a collision-limit estimate on r2SCAN-D4//PBE0-D3(BJ) predicts that the gas-phase reaction La(iPr)3 → La(iPr)2 + iPr (remark: not checked against measurements) has a log10 k_∞ (s⁻¹), upper bound, 200 °C of -5.2, a log10 k_∞ (s⁻¹), upper bound, 300 °C of -0.8 and a log10 k_∞ (s⁻¹), upper bound, 400 °C of 2.3.
a collision-limit estimate on ωB97M-V//PBE0-D3(BJ) gives the gas-phase reaction Co(thd)3 → Co(thd)2 + thd (thd: 2,2,6,6-tetramethyl-3,5-heptanedionato) (remark: not checked against measurements; the functionals disagree widely) a log10 k_∞ (s⁻¹), upper bound, 200 °C of -0.8, a log10 k_∞ (s⁻¹), upper bound, 300 °C of 3.5 and a log10 k_∞ (s⁻¹), upper bound, 400 °C of 6.5.
a collision-limit estimate on ωB97M(2)//PBE0-D3(BJ) gives the gas-phase reaction B(SMe)3 → B(SMe)2 + SMe (remark: not checked against measurements) a log10 k_∞ (s⁻¹), upper bound, 200 °C of -26.1, a log10 k_∞ (s⁻¹), upper bound, 300 °C of -18.1 and a log10 k_∞ (s⁻¹), upper bound, 400 °C of -12.5.
a collision-limit estimate on ωB97M(2)//PBE0-D3(BJ) predicts that the gas-phase reaction Mo(SiH3)F5 → MoF5 + SiH3 (remark: not checked against measurements) has a log10 k_∞ (s⁻¹), upper bound, 200 °C of 7.5, a log10 k_∞ (s⁻¹), upper bound, 300 °C of 9.4 and a log10 k_∞ (s⁻¹), upper bound, 400 °C of 10.8.